r²SCAN with HSE06 band edges + a polaron self-interaction correction predicts that an In substitutional on Al in rhombohedral perovskite lanthanum aluminum oxide has an E_ZPL (electron capture, initial charge +1) of 4.77 eV, a reorganisation energy λ for electron capture by a centre of charge +1 of 0.99 eV, an average phonon energy ⟨ħω⟩ for electron trapping at a defect of charge +1 of 58 meV, a S (Huang–Rhys, lower bound) for e⁻ capture at q = +1 of 17.0, a classical electron capture barrier ΔEb (initial charge +1) of 3.59 eV and a full width at half maximum of the emission band at 300 K for electron capture at charge +1 of 0.63 eV.
r²SCAN+rVV10 with HSE06 band edges + a polaron self-interaction correction gives a Sc substitutional on Mg in ordered Mg₀.₅Zn₀.₅Se (P4̄m2) (atomically ordered alloy) (remark: this method missed its lab check on levels) a ZPL energy for hole capture by the 0 charge state of 2.47 eV, a lattice relaxation energy for hole capture by the 0 charge state of 0.30 eV, a ⟨ħω⟩ (h⁺ capture, initial q = 0) of 27 meV, a Huang–Rhys factor S (lower bound, hole capture, q = 0) of 11.2, a classical hole capture barrier from the configuration coordinate diagram (initial charge 0) of 3.91 eV and an emission bandwidth at 300 K for hole capture by a center of charge 0 of 0.31 eV.
DD-RSH-CAM gives an Ag substitutional on Al in ordered Ga₀.₁₂₅Al₀.₈₇₅N (Cm) (ordered alloy, Wyckoff position 2a, coordinated by 4 N at an average distance of 1.90 Å) an E_ZPL (electron capture, initial charge -1) of 3.11 eV, a reorganisation energy λ for electron capture by a centre of charge -1 of 0.64 eV, an average phonon energy ⟨ħω⟩ for electron trapping at a defect of charge -1 of 77 meV, a S (Huang–Rhys, lower bound) for e⁻ capture at q = -1 of 8.3, a classical electron capture barrier ΔEb (initial charge -1) of 2.40 eV and a luminescence peak if a centre of charge -1 captures an electron radiatively of 2.47 eV.
r²SCAN with HSE06 band edges predicts that a Bi substitutional on Al in YAG (yttrium aluminium garnet) (Ia3̄d) (at the 16a Wyckoff position with 6 O nearest neighbours, average distance 1.92 Å) (remark: a charge may not be stable) has an E_ZPL (electron capture, initial charge +1) of 3.78 eV, a reorganisation energy λ for electron capture by a centre of charge +1 of 1.05 eV, an average phonon energy ⟨ħω⟩ for electron trapping at a defect of charge +1 of 83 meV, a S (Huang–Rhys, lower bound) for e⁻ capture at q = +1 of 12.7, a classical electron capture barrier ΔEb (initial charge +1) of 1.79 eV and a full width at half maximum of the emission band at 300 K for electron capture at charge +1 of 0.72 eV.